[r²SCAN] ordered Sn0.5Ge0.5 (space group P63mc), under an applied pressure of 6 GPa (remark: doubtful: it includes the strain energy of another functional's geometry): H − HZB = 14.89 meV atom⁻¹